First-principles data

We ran LAK on Cd5STe4 (space group No. 160) (remark: doubtful: it includes the strain energy of another functional's geometry) and found that its formation energy from the elements is -0.6 eV per atom.
When PZT 50/50 (space group No. 38) (+1.5% (001) biaxial strain) is calculated with GGA-PBEsol, the longest center-to-vertex distance in the Pb coordination polyhedron is 2.678 angstrom and the strain along the (001) plane normal is -1.297 %.
When AlB2N2Sb (space group Cm) is calculated with rVV10, the lattice constant a is 5.585 angstrom, the unit-cell parameter b is 7.739 angstrom, the c lattice constant is 5.051 angstrom, the crystallographic density Dx is 3.383 g/cc, the average nearest-neighbor distance is 1.666 angstrom and the conventional-cell β is 116.9 degrees.
When GaScO3 (space group R3c) is calculated with AM05, the electron effective mass m* is 0.48 m₀.
When PtPb2 (space group No. 139) is calculated with rSCAN, the D(E) averaged from about 0.2 eV below to about 0.2 eV above EF is 0.569 states/eV per atom and the mean Fermi speed is 7.839 10⁵ m/s.
We ran GGA-PBEsol on HfZr3O8 (space group No. 38) (-1.5% (010) biaxial strain) and found that its lattice constant a is 3.525 angstrom, its unit-cell parameter b is 7.241 angstrom, its c lattice constant is 10.18 angstrom, its crystallographic density Dx is 7.419 g/cc, its average nearest-neighbor distance is 2.071 angstrom and its shortest bond length from Zr to its first coordination sphere is 2.067 angstrom.
We ran GGA-PBEsol on NaLaZr2O6 (space group No. 38) (keeping the NaLaTi2O6 lattice) and found that its computed band gap is 3.1 eV.
When Na2TaNbO6 (space group Amm2) (+2.4% uniaxial strain along [010]) is calculated with GGA-PBE, the volume per atom is 13 Å³/atom.
We ran LDA+U on H2MnO2 (space group C2/m) and found that its total magnetic moment per atom is 0.0 Bohr magnetons per atom.
When Hg2Sb2Te5 (space group No. 164) is calculated with r2SCAN+D4 (remark: doubtful), the D(E) averaged from about 0.2 eV below to about 0.2 eV above EF is 0.194 states/eV per atom.
When WMoTe4 (space group No. 187) (at p = 4.5 GPa) is calculated with rev-vdW-DF2, the computed band gap is 0.4 eV.
We ran GGA-PBEsol on cristobalite-like boron phosphate (remark: doubtful) and found that its hole effective mass (harmonic mean over directions) is 3.685 m₀.
When CuFeV2O7 (space group No. 5) is calculated with GGA-PBE (remark: doubtful: it includes the strain energy of another functional's geometry), the formation energy from the elements is -1.8 eV per atom.
We ran PBE+D3(BJ) on AlB3N4 (space group P-6m2) (at 2 GPa) and found that its relative change in volume ΔV/V0 is -5.803 %.
When LiCaHfNbO6 (space group No. 216) is calculated with GGA-PBEsol (remark: doubtful), the hole effective mass (harmonic mean over directions) is 1.465 m₀.
When scheelite-type silver pertechnetate is calculated with r2SCAN+SOC, the computed minimum direct band gap is 1.814 eV.